{"formula": "Sr₂AlSbO₆", "sg": "#225", "xc": "HSE06", "calculated min. direct gap [eV]": 4.13, "calculated fundamental gap including spin–orbit effects [eV]": 4.13, "calculated SOC-corrected minimum direct gap [eV]": 4.13}
{"formula": "Ti₆FeNi", "sg": "#139", "xc": "r2SCAN", "cell volume per atom [Å³ per atom]": 15.1}
{"formula": "BaIr₂Al₂", "sg": "#129", "xc": "r2SCAN", "G-modulus [GPa]": 39.6, "Young's modulus E [GPa]": 105, "Poisson's ratio (μ)": 0.32, "volumetric mass density [g cm⁻³]": 9.51, "bulk modulus −V(∂P/∂V) [GPa]": 98.1, "elastic anisotropy index Aᵁ": 0.22}
{"formula": "NiInTeO₆", "sg": "#102", "xc": "r2SCAN+U", "electron occupation of the 3d subshell per nickel atom": 8.0, "Ni 3d-band center vs. VBM (occupied states) [eV]": -3.24, "electron occupation of the 5s subshell per indium atom": 0.5, "In 5s-band center vs. VBM (occupied states) [eV]": -5.46, "electron occupation of the 5p subshell per indium atom": 0.7, "In 5p-band center vs. VBM (occupied states) [eV]": -3.92}
{"formula": "ZrFeP", "sg": "#129", "xc": "r2SCAN", "plasma frequency ωp [eV]": 2.25, "Fermi velocity vF (rms) [×10⁵ m/s]": 3.14, "product of electrical resistivity ρ and carrier mean free path λ [×10⁻¹⁶ Ω m²]": 33.2, "minimum plasma energy ħω_p [eV]": 2.00, "maximum Drude plasma frequency [eV]": 2.36, "best-axis ρλ [×10⁻¹⁶ Ω m²]": 29.8}
{"formula": "CsRb₂NpBr₆", "sg": "#14", "xc": "r2SCAN+U", "main component Vzz of the EFG tensor at Cs [×10²¹ V/m²]": -3.94, "asymmetry parameter η of the Cs EFG tensor": 0.74, "absolute value of eQV_zz/h at the cesium nucleus [MHz]": 0.326, "highest ν_NQR(Cs) [MHz]": 0.066, "main component Vzz of the EFG tensor at Rb [×10²¹ V/m²]": 2.56, "asymmetry parameter η of the Rb EFG tensor": 0.58}
{"formula": "C₂₆H₂₄Cl₆N₂O₂Pt", "sg": "#2", "xc": "r2SCAN with spin–orbit coupling", "spin-orbit-induced spin splitting in the valence band [meV]": 0.00, "valence-band spin-splitting coefficient α [eV Å]": 0.00, "conduction-band spin splitting [meV]": 0.00, "spin-splitting strength α in the conduction band [eV Å]": 0.00}
{"formula": "Ag₄Zn₄Ga", "sg": "#139", "xc": "r2SCAN", "bulk modulus K [GPa]": 97}
{"formula": "PtAlIrO₆", "sg": "#163", "xc": "r2SCAN", "worst-axis resistivity scaling figure of merit ρ0 × λ [×10⁻¹⁶ Ω m²]": 45.7, "spin polarization of the current [%]": -100}
{"formula": "Sr6RhPt2", "sg": "P-31m", "xc": "r2SCAN", "avg. Im ε_inter for λ from 800 to 2500 nm": 24}
{"formula": "LaMg2Bi2", "sg": "P-3m1", "xc": "r2SCAN+rVV10", "electron occupation of the 6p subshell per bismuth atom": 4.4, "band center ε_6p − EF of occupied Bi states [eV]": -3.36}
{"formula": "C8H8S4", "sg": "P21/c", "xc": "r2SCAN+rVV10", "ΔE_hull [meV per atom]": 143, "energy of cohesion [eV/atom]": 4.62, "volumetric mass density [g cm⁻³]": 1.64}
{"formula": "K₃Zn₂Cl₂F₅", "sg": "#139", "xc": "r2SCAN", "energy separation between the two highest valence bands [eV]": 0.29}
{"formula": "LiPaCl₅", "sg": "#15", "xc": "r2SCAN+rVV10", "net magnetic moment μ [Bohr magnetons per atom]": 0.00}
{"formula": "YGeSi", "sg": "#63", "xc": "r2SCAN", "G-modulus [GPa]": 53.6, "Young's modulus E [GPa]": 132, "Poisson's ratio (μ)": 0.23, "volumetric mass density [g cm⁻³]": 5.02, "bulk modulus −V(∂P/∂V) [GPa]": 81.0, "elastic anisotropy index Aᵁ": 0.68}
{"formula": "K₂WCl₆", "sg": "#12", "xc": "r2SCAN+U+rVV10", "VB1–VB2 splitting in the spin channel of the VBM [eV]": 0.13}
{"formula": "La₂OTe₂", "sg": "#72", "xc": "r2SCAN+rVV10", "pressure coefficient of the band gap dE_g/dP [meV/GPa]": -50.3, "calculated volumetric deformation potential of the energy gap [eV]": 3.17, "calculated hydrostatic deformation potential of the lowest direct gap (dE/d ln V) [eV]": 3.11, "bulk modulus −V(∂P/∂V) [GPa]": 63.1}
{"formula": "Cs₂In₂Bi₂O", "sg": "#12", "xc": "r2SCAN+rVV10", "average QTAIM charge of Cs [e]": 0.73, "average QTAIM charge of In [e]": 0.69, "average QTAIM charge of Bi [e]": -0.75, "average QTAIM charge of O [e]": -1.33}
{"formula": "Ho₂RhGe₂", "sg": "#12", "xc": "r2SCAN", "real part of the relative permittivity at 633 nm": 3.6, "dielectric loss factor ε″ at 633 nm wavelength": 16}
{"formula": "V4SiC2S", "sg": "P-6m2", "xc": "r2SCAN", "V–C nearest-neighbor distance [Å]": 2.04, "V–S nearest-neighbor distance [Å]": 2.41, "V–Si nearest-neighbor distance [Å]": 2.53}
{"formula": "ZrNiZn2", "sg": "Cmcm", "xc": "r2SCAN", "remark": "metallic, and in good metals electrons carry most of the heat", "ratio of bulk modulus to shear modulus": 2.98, "compressional wave velocity [km s⁻¹]": 5.00, "transverse sound velocity [km s⁻¹]": 2.41, "average speed of sound [km s⁻¹]": 2.71, "Debye temperature θD [K]": 327, "lower limit of lattice thermal conductivity [W/m-K]": 0.90}
{"formula": "Cs4PbNp3O12", "sg": "Im-3m", "xc": "r2SCAN+U", "magnitude of ms(Np) with SOC [μ_B]": 0.91}
{"formula": "Pt₂Cu₅Ga", "sg": "#55", "xc": "r2SCAN", "lightness in the CIE L*a*b* color space": 83, "colour parameter a*": 2, "CIE 1976 b* coordinate": 5, "C* (CIELAB color)": 5}
{"formula": "BaPd2As2", "sg": "P4/nmm", "xc": "r2SCAN", "imaginary part of the interband dielectric function at 0.5 eV": 48, "imaginary part of the interband dielectric function at 0.75 eV": 37, "imaginary part of the interband dielectric function at 1 eV": 31, "imaginary part of the interband dielectric function at 1.25 eV": 23, "imaginary part of the interband dielectric function at 1.5 eV": 13, "imaginary part of the interband dielectric function at 2 eV": 7.1}
{"formula": "KYP₂Se₆", "sg": "#19", "xc": "HSE06", "calculated min. direct gap [eV]": 2.85, "calculated fundamental gap including spin–orbit effects [eV]": 2.77}
{"formula": "MgFe₆Ge₆", "sg": "#191", "xc": "r2SCAN", "bare Drude plasma energy [eV]": 1.90, "unscreened plasma energy (minimum over polarisation directions) [eV]": 1.83, "position of the lowest plasmon resonance [eV]": 18.32, "solar energy absorption of an opaque layer [%]": 45, "luminous transmittance T_lum for a 10 nm thin film [%]": 23, "hyperbolic window width [eV]": 0.00}
{"formula": "CaLaFeTiO₆", "sg": "#7", "xc": "r2SCAN+U shifted to the HSE06 gap", "long-wavelength refractive index": 2.21, "high-frequency relative permittivity": 4.90, "n(589 nm)": 2.30, "optical anisotropy Δn in the long-wavelength limit": 0.012, "Δn at 589 nm": 0.012, "Abbe number Vd": 19}
{"formula": "Ca₂Mn(BO₃)₂", "sg": "#12", "xc": "r2SCAN+U", "highest spin moment in any atom-centred sphere [μ_B]": 4.23}
{"formula": "Gd₂W₂O₇", "sg": "#88", "xc": "r2SCAN+U", "magnitude of ms(Gd) with SOC [μ_B]": 6.83, "magnitude of ms(W) with SOC [μ_B]": 0.95, "total spin magnetization with SOC [μB per formula unit]": 17.87}
{"formula": "Ti2Ta5Nb5", "sg": "C2/m", "xc": "r2SCAN", "magnitude of ms(Ti) with SOC [μ_B]": 0.56}
{"formula": "YCo₃Sn₂", "sg": "#191", "xc": "r2SCAN", "d ln μ/d ln V of the magnetic moment μ": 1.13, "bulk modulus −V(∂P/∂V) [GPa]": 112}
{"formula": "La₃B₂N₄", "sg": "#71", "xc": "r2SCAN", "bare Drude plasma energy [eV]": 2.45, "unscreened plasma energy (minimum over polarisation directions) [eV]": 1.83, "position of the lowest plasmon resonance [eV]": 12.94, "interband transition threshold [eV]": 0.36, "solar energy absorption of an opaque layer [%]": 73, "luminous transmittance T_lum for a 10 nm thin film [%]": 68}